First-principles data

Crystal, System, Method, Remark, Result
amorphous SiO2 with 4.1 OH/nm², "reaction OH* + Si(OH)(OtBu)3 → C12H27O4Si* + H2O (Si(OH)(OtBu)3 = tris(tert-butoxy)(hydroxy)silane) at a full inhibitor layer of (dimethylamino)trimethylsilane (bound by SiMe3(NMe2) + H* → SiC3H9* + C2H7N; 2.8 per nm²), less one molecule per cell,, 1.45 nm² cell, gas at 10 Pa", transition-state theory on optB88-vdW//r2SCAN+rVV10, not checked against measurements; one patch of a glass that a learned potential made; the slab has a lower form; with estimated vibrations, "activation energy of the reaction from the adsorbed state, from the local Arrhenius slope at 250 °C 1.47 eV; log10[k(250 °C)/s⁻¹] for the adsorbed precursor state reacting -1.7; log kb (base 10, backward reaction, s⁻¹) at 250 °C 7.3; activation energy from the local Arrhenius slope for gaseous product desorption at 250 °C 0.28 eV; log10(k_des/s⁻¹) of the gaseous product at 250 °C 9.4; log10 of the probability of reaction per gas-surface collision at 250 °C -10.0"
"hydroxylated monoclinic HfO2(-111), with 2.3 terminal OH and 2.3 bridging OH per nm²", "reaction Ru(tmm)(CO)3 → Ru(tmm)(CO)2* + CO (Ru(tmm)(CO)3 = tricarbonyl(trimethylenemethane)ruthenium), 1.31 nm² cell", HSE06-D3(BJ)//r2SCAN+rVV10, r2SCAN+rVV10 missed its lab check on barriers, activation barrier from the adsorbed state 1.54 eV; transition-state energy relative to the separated reactants 0.61 eV
amorphous MoO3 with 4.1 × 10¹⁴ OH/cm² (model of Mo native oxide), "reaction Ru(EtCp)2 → C14H17Ru* + H* (by C-H scission; Ru(EtCp)2 = bis(ethylcyclopentadienyl)ruthenium) at a full inhibitor layer of bis(dimethylamino)dimethylsilane (bound by SiMe2(NMe2)2 + H* → SiC4H12N* + C2H7N; 2.0 per nm²), less one molecule per cell,, 1.46 nm² cell", r2SCAN+rVV10, "not checked against measurements; from a constrained structure, not a true saddle; one patch of a glass that a learned potential made", "transition-state energy relative to the separated reactants 0.13 eV; transition-state energy difference between the inhibited and uninhibited surfaces (inhibited − uninhibited, each at its best site) 0.07 eV"
"TiN (100), bare", "bis(acetylacetonato)dicarbonylruthenium adsorbed, 1.78 nm² cell, gas at 10 Pa", transition-state theory on rev-vdW-DF2//r2SCAN+rVV10, not checked against measurements; the adsorbed molecule has a nearly broken bond, "log10 of the equilibrium fractional coverage by the intact molecule at 250 °C, ignoring reactions 0.0"
a-Si3N4 surface bearing 4.3 NH2 groups and 4.3 NH groups per nm², "tetrakis(dimethylamido)hafnium adsorbed on a full inhibitor layer of phenol (bound by phenol → C6H5O* + H*; 1.7 per nm²), less one molecule per cell,, 1.16 nm² cell, gas at 10 Pa", transition-state theory on optB88-vdW//r2SCAN+rVV10, not checked against measurements; one patch of a glass that a learned potential made; the slab has a lower form; with estimated vibrations, "log10 of the equilibrium fractional coverage by the intact molecule at 250 °C, ignoring reactions -6.3"
"4H-SiC(0001), with one OH on each top Si atom", "reaction O-H* + Hf(OtBu)4 → O-Hf(OtBu)3* + tBuOH (Hf(OtBu)4 = tetrakis(tert-butoxo)hafnium), 1.80 nm² cell", ωB97M-V//r2SCAN+rVV10, not checked against measurements; on the hexagonally stacked one of this polytype's two terraces, net reaction energy with reactants and products at infinite separation -1.71 eV
clean W(110) surface, "reaction [C4H9S]* + MoOF4 → F* + [C4H9S]MoOF3* at a full inhibitor layer of butanethiol (bound by BuSH → C4H9S* + ½ H2; 6.1 per nm²), 1.48 nm² cell", r2SCAN+rVV10, not checked against measurements, energy change of reaction from isolated reactants to adsorbed products -1.79 eV
"disordered RuO2 layer on Ru(0001), with 3.8 OH per nm² (a model of ruthenium's native oxide)", "reaction Mo(NMe2)4 → C8H23MoN4* + H* (by C-H scission; Mo(NMe2)4 = tetrakis(dimethylamido)molybdenum), 1.57 nm² cell, gas at 10 Pa", transition-state theory on r2SCAN+rVV10, "this method missed its lab check on sticking probabilities; a structure isn't fully relaxed; includes a change of the surface's moments; includes a rearrangement of the surface; one patch of a glass that a learned potential made; the product can fall back, so it assumes a further step that takes 1 s; with estimated vibrations", "log10(net TOF / s⁻¹) at 150 °C, without competing reactions -2.8; log10(net TOF / s⁻¹) at 250 °C, without competing reactions -2.2; log10(net TOF / s⁻¹) at 350 °C, without competing reactions -1.9; log10(net TOF / s⁻¹) at 450 °C, without competing reactions -1.6"
bare Ru(0001), "reaction Si(OH)(OtBu)3 → C12H27O4Si* + H* (by O-H scission; Si(OH)(OtBu)3 = tris(tert-butoxy)(hydroxy)silane) at a full inhibitor layer of (dimethylamino)trimethylsilane (bound by SiMe3(NMe2) → SiC5H14N* + ½ H2; 1.9 per nm²), less one molecule per cell,, 1.57 nm² cell", r2SCAN+rVV10, an unconfirmed saddle, length of the reacting O–H bond in the transition-state structure 1.35 Å; length of the reacting H–Ru bond in the transition-state structure 2.06 Å; length of the reacting O–Ru bond in the transition-state structure 2.18 Å
(2×1)-O/Mo(110) with 1/2 ML of O at 3-fold sites, "tetrakis(dimethylamido)hafnium adsorbed on a full inhibitor layer of (dimethylamino)trimethylsilane (bound by SiMe3(NMe2) → SiC3H9* + C2H6N*; 1.1 per nm²), 1.82 nm² cell", r2SCAN+rVV10, not checked against measurements; it binds more strongly between the inhibitors, molecular adsorption energy (negative if bound) -0.86 eV
clean Cu(110) surface, "HfCl4 adsorbed on a full inhibitor layer of aniline (bound by aniline → C6H6N* + ½ H2; 3.7 per nm²), 1.08 nm² cell", r2SCAN+rVV10, not checked against measurements, molecular adsorption energy (negative if bound) -0.69 eV
"TiC (100), bare", "reaction Hf(NEtMe)4 → C12H31HfN4* + H* (by C-H scission; Hf(NEtMe)4 = tetrakis(ethylmethylamido)hafnium), 1.21 nm² cell", optB88-vdW//r2SCAN+rVV10, not checked against measurements, energy change of reaction from isolated reactants to adsorbed products -1.99 eV